| Compound | Space group | Functional | Calculated Eg [eV] |
|---|---|---|---|
| Sn2OF2 | #12 | GLLB-SC | 4.04 |
| GeSnSeTe | #160 | HSE06@PBE | 0.62 |